Relaxed structures from a DFT study of one Zr atom on free-standing monolayer h-BN with a 21.8° tilt boundary of pentagons and heptagons, with N-N bonds

They can include metastable forms and reference structures, such as a clean host or a free molecule. Learned potentials proposed many of the starting structures, and made any amorphous part.

A slab (B48N48Zr, net moment 2 μB), relaxed in r2SCAN+rVV10:
97
Lattice="13.253 0 0 0 19.338 0 0 0 14" pbc="T T F"
Zr 13.143 19.079 4.881
N 11.652 17.937 5.51
N 0.776 17.246 5.565
B 12.646 16.966 5.926
N 11.948 1.144 5.967
B 10.403 18.075 6.2
B 1.789 16.511 6.306
B 1.488 0.449 6.372
B 10.552 1.177 6.382
N 9.679 19.332 6.355
N 3.229 16.876 6.49
B 3.684 18.237 6.541
N 2.861 0.091 6.576
B 12.834 2.051 6.625
N 1.016 1.755 6.729
B 8.271 0.005 6.798
N 12.22 15.924 6.781
N 9.893 16.897 6.843
N 5.088 18.617 6.763
B 3.778 1.14 6.932
N 5.142 0.704 6.973
N 10.002 2.394 6.969
N 1.371 15.271 6.965
B 4.222 15.915 6.982
B 6.154 17.67 6.955
N 7.597 18.003 6.977
N 7.66 1.349 7.069
B 10.821 15.812 7.107
N 5.649 16.281 7.108
B 8.484 16.824 7.131
B 6.221 1.647 7.188
N 3.343 2.45 7.225
B 8.575 2.511 7.219
B 1.939 2.74 7.208
N 12.347 3.266 7.218
B 13.217 14.986 7.185
B 10.919 3.472 7.314
N 3.771 14.586 7.381
N 5.74 3.031 7.502
B 2.339 14.325 7.454
B 6.58 15.229 7.496
N 7.996 15.515 7.532
B 4.333 3.417 7.571
N 8.09 3.836 7.623
N 1.451 4.006 7.628
B 6.675 4.109 7.741
B 0.03 4.267 7.655
N 10.367 14.599 7.712
N 10.442 4.748 7.791
B 4.722 13.562 7.795
N 12.754 13.777 7.804
N 6.125 13.886 7.822
B 8.936 14.44 7.837
N 3.842 4.733 7.94
B 9.012 4.929 7.892
B 2.41 5 8.002
N 1.872 13.082 8.029
B 11.339 13.541 7.979
N 6.194 5.458 8.063
N 12.802 5.55 8.081
B 11.386 5.818 8.107
B 4.791 5.791 8.17
N 4.271 12.231 8.184
B 0.453 12.774 8.165
B 7.052 12.848 8.223
N 8.469 13.147 8.249
N 8.531 6.234 8.282
B 7.112 6.531 8.324
N 1.913 6.278 8.42
B 0.485 6.58 8.44
N 10.92 7.147 8.443
B 2.852 12.097 8.397
N 10.884 12.237 8.4
N 4.312 7.135 8.475
B 5.183 11.106 8.468
N 6.584 11.495 8.537
B 9.489 7.273 8.579
N 6.618 7.893 8.586
B 5.211 8.288 8.584
B 11.807 11.098 8.603
N 13.226 11.464 8.604
B 9.451 12.124 8.561
B 2.891 7.292 8.691
B 11.827 8.294 8.662
N 4.652 9.7 8.675
N 13.244 7.921 8.752
N 11.261 9.698 8.766
B 7.596 8.867 8.905
B 7.576 10.532 8.896
N 8.992 8.521 8.997
B 3.221 9.716 8.96
B 9.814 9.702 8.958
B 0.987 10.537 8.975
N 2.387 10.895 8.965
N 8.971 10.878 8.994
N 2.404 8.539 9.119
B 0.998 8.882 9.064

A slab (B48N48Zr), relaxed in r2SCAN+rVV10:
97
Lattice="13.253 0 0 0 19.338 0 0 0 14" pbc="T T F"
Zr 12.992 19.304 4.977
N 11.785 1.255 5.957
N 11.786 18.052 6.006
B 10.437 1.204 6.454
B 10.439 18.116 6.499
N 9.633 19.328 6.474
B 1.491 19.331 6.657
N 2.926 19.331 6.655
B 3.787 1.104 6.824
N 0.901 1.439 6.836
B 12.745 1.935 6.754
B 12.747 17.395 6.821
N 5.163 0.711 6.94
N 0.902 17.892 6.887
B 3.786 18.227 6.865
N 3.292 2.406 7.029
N 5.163 18.622 6.966
B 8.25 19.335 6.952
N 9.935 2.373 7.118
B 1.859 2.559 7.122
N 3.292 16.933 7.11
N 7.627 1.337 7.174
B 6.203 1.659 7.181
B 1.859 16.78 7.2
N 9.937 16.968 7.198
B 6.203 17.68 7.232
N 7.628 18.001 7.215
B 8.521 2.495 7.335
N 5.696 3.038 7.395
N 12.304 3.145 7.4
B 4.278 3.395 7.387
B 8.522 16.847 7.409
B 10.882 3.41 7.462
N 1.404 3.874 7.529
B 4.278 15.95 7.479
N 12.305 16.201 7.497
N 5.696 16.306 7.48
N 1.405 15.471 7.628
B 10.883 15.935 7.558
N 8.039 3.818 7.692
B 6.625 4.104 7.7
B 13.251 4.168 7.698
N 3.799 4.71 7.742
B 2.364 4.923 7.823
N 3.799 14.637 7.844
B 6.626 15.244 7.795
B 13.251 15.179 7.799
N 8.039 15.529 7.787
N 10.41 4.697 7.895
B 2.364 14.423 7.925
B 8.977 4.894 7.955
N 6.155 5.45 7.991
B 4.75 5.77 8.022
N 10.41 14.651 7.997
N 12.78 5.477 8.077
B 11.367 5.764 8.147
B 4.75 13.577 8.117
N 6.155 13.898 8.089
B 8.977 14.454 8.056
N 1.885 6.221 8.234
B 11.367 13.582 8.243
N 12.78 13.87 8.178
N 8.501 6.207 8.297
B 0.465 6.529 8.33
B 7.081 6.508 8.301
N 4.286 7.111 8.329
N 1.886 13.125 8.333
N 10.906 7.105 8.445
N 4.286 12.232 8.407
B 0.465 12.815 8.421
B 7.082 12.837 8.389
N 8.501 13.14 8.395
B 2.861 7.245 8.51
B 5.193 8.256 8.531
N 10.906 12.237 8.523
B 9.474 7.236 8.578
N 6.599 7.867 8.574
N 13.231 7.877 8.638
B 11.816 8.255 8.623
B 5.194 11.083 8.576
N 6.599 11.473 8.634
B 2.862 12.095 8.589
N 4.649 9.668 8.679
B 11.817 11.083 8.669
N 13.231 11.462 8.7
B 9.474 12.104 8.656
N 11.267 9.667 8.763
B 0.983 8.836 8.941
B 7.589 8.835 8.9
B 3.211 9.665 8.916
B 7.589 10.497 8.931
N 2.381 8.486 8.961
N 8.985 8.49 8.976
B 9.82 9.665 8.957
B 0.983 10.494 8.973
N 2.382 10.842 9.009
N 8.986 10.84 9.023

A slab (B48N48Zr, net moment 2 μB), relaxed in r2SCAN+rVV10:
97
Lattice="13.253 0 0 0 19.338 0 0 0 14" pbc="T T F"
N 2.927 0 5.744
N 9.538 0 5.753
N 5.159 0.715 5.937
B 3.787 1.108 5.884
B 10.389 1.11 5.918
B 3.787 18.23 5.884
B 10.389 18.228 5.918
N 5.159 18.623 5.938
B 1.539 0 6.026
B 8.142 0 6.024
N 11.779 0.715 5.972
N 11.779 18.623 5.972
N 3.296 2.397 6.125
N 9.914 2.404 6.123
N 3.296 16.942 6.125
N 9.914 16.934 6.122
N 0.97 1.36 6.19
N 7.582 1.364 6.182
B 6.173 1.685 6.176
B 6.173 17.653 6.175
N 0.97 17.978 6.189
N 7.582 17.974 6.181
B 12.817 1.686 6.269
B 1.873 2.524 6.286
B 8.488 2.527 6.278
B 1.873 16.815 6.285
B 8.488 16.811 6.277
B 12.817 17.652 6.269
N 5.68 3.061 6.378
N 12.306 3.065 6.402
B 4.268 3.406 6.413
B 10.894 3.411 6.416
B 4.268 15.932 6.412
B 10.894 15.927 6.415
N 5.68 16.278 6.377
N 12.306 16.274 6.401
N 1.399 3.854 6.586
N 8.022 3.859 6.568
B 6.61 4.134 6.63
B 13.24 4.136 6.645
B 6.61 15.204 6.629
B 13.24 15.202 6.644
N 1.399 15.484 6.585
N 8.022 15.479 6.566
N 3.787 4.719 6.748
N 10.412 4.724 6.738
N 3.787 14.619 6.747
N 10.412 14.615 6.737
B 2.351 4.921 6.825
B 8.976 4.925 6.811
B 2.351 14.417 6.824
B 8.975 14.413 6.809
N 6.142 5.474 6.927
N 12.77 5.476 6.932
N 6.142 13.865 6.926
N 12.77 13.862 6.93
B 4.737 5.783 6.993
B 11.364 5.786 6.991
B 4.736 13.555 6.992
B 11.364 13.552 6.99
N 1.872 6.228 7.179
N 8.497 6.231 7.169
B 0.451 6.528 7.223
B 7.076 6.528 7.216
B 0.451 12.81 7.222
B 7.076 12.811 7.215
N 1.872 13.11 7.179
N 8.497 13.108 7.168
N 4.273 7.121 7.298
N 10.9 7.122 7.295
N 4.273 12.218 7.297
N 10.9 12.216 7.294
B 2.846 7.251 7.466
B 9.472 7.253 7.46
N 6.592 7.878 7.515
N 13.22 7.879 7.52
B 5.183 8.263 7.482
B 11.81 8.264 7.484
B 5.183 11.075 7.482
B 11.81 11.074 7.484
N 6.592 11.46 7.514
N 13.22 11.459 7.52
B 2.846 12.087 7.465
B 9.472 12.086 7.459
N 4.634 9.669 7.617
N 11.26 9.669 7.618
B 0.963 8.84 7.846
B 7.589 8.839 7.841
B 3.193 9.669 7.848
B 9.819 9.669 7.846
B 0.963 10.499 7.846
B 7.589 10.499 7.84
N 2.362 8.493 7.906
N 8.987 8.493 7.902
N 2.362 10.845 7.906
N 8.987 10.845 7.902
Zr 11.808 0 8.256

A slab (B48N48Zr, net moment 2 μB), relaxed in r2SCAN+rVV10:
97
Lattice="13.253 0 0 0 19.338 0 0 0 14" pbc="T T F"
N 2.935 19.326 5.63
N 9.543 19.326 5.718
B 3.791 1.094 5.825
B 10.406 1.096 5.85
B 3.791 18.219 5.823
N 5.163 0.703 5.896
N 11.782 0.704 5.874
B 10.407 18.218 5.851
N 5.163 18.611 5.894
N 11.782 18.61 5.876
B 1.558 19.326 5.987
B 8.154 19.326 6.01
N 3.294 2.374 6.125
N 9.919 2.38 6.122
N 3.294 16.94 6.122
N 9.919 16.935 6.125
N 0.958 1.341 6.204
N 7.586 1.347 6.18
B 6.177 1.667 6.165
B 12.789 1.664 6.194
B 6.177 17.647 6.165
B 12.79 17.651 6.197
N 0.958 17.973 6.202
N 7.586 17.968 6.182
B 1.877 2.507 6.315
B 8.494 2.505 6.283
B 1.877 16.807 6.313
B 8.494 16.809 6.286
N 5.681 3.04 6.383
N 12.305 3.039 6.402
B 4.269 3.381 6.427
B 10.892 3.385 6.425
B 4.269 15.933 6.426
B 10.892 15.929 6.428
N 5.681 16.274 6.383
N 12.305 16.275 6.404
N 1.399 3.829 6.621
N 8.024 3.836 6.584
B 6.612 4.112 6.642
B 6.612 15.203 6.643
N 1.399 15.485 6.621
N 8.024 15.478 6.585
B 13.237 4.107 6.667
B 13.237 15.207 6.668
N 3.787 4.692 6.775
N 10.413 4.699 6.76
B 8.977 4.902 6.827
B 8.977 14.412 6.828
N 3.787 14.622 6.774
N 10.413 14.616 6.762
B 2.353 4.898 6.853
N 6.143 5.451 6.941
N 6.143 13.863 6.941
B 2.353 14.416 6.852
N 12.77 5.449 6.955
B 4.738 5.76 7.009
B 11.364 5.762 7.008
B 4.738 13.554 7.009
B 11.364 13.552 7.009
N 12.77 13.865 6.956
N 1.872 6.207 7.196
N 8.498 6.211 7.177
B 0.451 6.506 7.236
B 7.077 6.509 7.221
B 0.451 12.808 7.236
B 7.077 12.806 7.221
N 1.873 13.107 7.195
N 8.498 13.103 7.177
N 4.274 7.101 7.303
N 10.901 7.103 7.298
N 4.274 12.213 7.303
N 10.901 12.211 7.299
B 2.847 7.234 7.468
B 9.473 7.236 7.458
N 6.593 7.862 7.509
N 13.22 7.861 7.517
B 5.183 8.248 7.477
B 11.81 8.248 7.48
B 5.183 11.067 7.477
B 11.81 11.066 7.48
N 6.593 11.452 7.508
N 13.22 11.453 7.517
B 2.847 12.08 7.467
B 9.473 12.078 7.458
N 4.635 9.657 7.606
N 11.262 9.657 7.607
B 0.964 8.827 7.828
B 7.589 8.827 7.823
B 3.194 9.657 7.83
B 9.82 9.657 7.828
B 0.963 10.487 7.828
B 7.589 10.487 7.823
N 2.362 8.482 7.888
N 8.988 8.482 7.884
N 2.362 10.832 7.888
N 8.988 10.832 7.883
Zr 0.78 19.322 8.371

A slab (B48N48Zr, net moment 2 μB), relaxed in r2SCAN+rVV10:
97
Lattice="13.253 0 0 0 19.338 0 0 0 14" pbc="T T F"
N 2.404 8.53 4.882
B 0.998 8.874 4.932
N 8.993 8.514 5
B 3.222 9.71 5.019
B 9.814 9.696 5.024
B 0.988 10.531 4.989
N 2.388 10.889 4.992
N 8.971 10.872 4.972
B 7.597 8.861 5.086
B 7.576 10.527 5.076
N 11.261 9.695 5.217
B 2.891 7.291 5.333
N 13.245 7.92 5.265
B 11.827 8.292 5.344
N 4.652 9.697 5.305
N 13.226 11.464 5.346
B 9.49 7.272 5.433
N 6.619 7.89 5.416
B 5.212 8.286 5.416
B 11.807 11.097 5.357
N 6.585 11.493 5.424
B 9.45 12.124 5.391
N 4.313 7.135 5.546
B 5.183 11.105 5.496
B 2.853 12.097 5.549
N 10.884 12.238 5.547
N 1.914 6.283 5.627
B 0.486 6.584 5.601
N 10.921 7.148 5.576
N 8.532 6.235 5.738
B 7.113 6.531 5.692
B 7.052 12.849 5.728
N 8.469 13.148 5.696
N 4.271 12.233 5.766
B 0.453 12.778 5.771
B 4.792 5.795 5.864
B 11.387 5.823 5.931
N 1.872 13.086 5.905
N 6.195 5.461 5.963
N 12.803 5.559 5.973
B 11.339 13.546 5.955
N 3.843 4.742 6.113
B 9.013 4.932 6.136
B 2.411 5.01 6.058
N 12.754 13.784 6.124
N 6.125 13.888 6.125
B 8.935 14.444 6.104
N 10.443 4.753 6.247
B 4.722 13.564 6.151
N 10.367 14.605 6.22
B 6.676 4.112 6.287
N 8.091 3.838 6.402
N 1.452 4.021 6.446
B 0.031 4.279 6.41
N 7.995 15.518 6.415
N 5.74 3.036 6.531
B 4.334 3.425 6.479
B 2.339 14.328 6.482
B 6.579 15.232 6.453
N 3.77 14.589 6.561
B 10.919 3.477 6.728
B 13.218 14.992 6.744
B 6.22 1.649 6.829
N 3.345 2.46 6.832
B 8.576 2.512 6.802
N 12.348 3.275 6.84
B 10.822 15.817 6.827
N 5.648 16.281 6.848
B 8.483 16.825 6.824
N 7.66 1.349 6.939
B 1.941 2.752 6.857
N 5.142 0.706 7.039
N 1.371 15.274 6.971
B 4.221 15.915 6.97
B 6.153 17.669 7.016
N 7.595 18.002 6.996
B 3.779 1.144 7.099
N 10.001 2.395 7.059
N 12.222 15.93 7.149
N 9.893 16.898 7.105
B 8.27 0.003 7.192
N 5.087 18.615 7.224
N 1.018 1.761 7.324
N 2.862 0.089 7.438
B 12.833 2.054 7.422
B 3.683 18.233 7.444
N 3.228 16.872 7.471
B 10.55 1.17 7.633
B 1.788 16.505 7.647
N 9.677 19.325 7.636
B 1.489 0.447 7.651
B 10.402 18.066 7.767
B 12.646 16.957 8.023
N 11.944 1.134 8.057
N 0.773 17.229 8.395
N 11.649 17.918 8.455
Zr 13.136 19.046 9.118
